Within r2SCAN, BeSnAsP (Cc, No. 9) is found to have a nearest neighbours (Be–P) of 2.19 Å, a nearest neighbours (Be–As) of 2.28 Å and a nearest neighbours (Sn–P) of 2.53 Å.